- CsK2TaS4 [Cmc21]: r2SCAN theoretical VBM–CBM gap 3.02 eV
- LiThMnGe₂ [#131]: r2SCAN formation energy -0.61 eV/atom
- Mo₃PoTe₅ [#157]: r2SCAN+D4 net magnetization 0.00 Bohr magnetons per atom
- KLaIrH5 [P4/nmm]: r2SCAN formation energy -0.60 eV/atom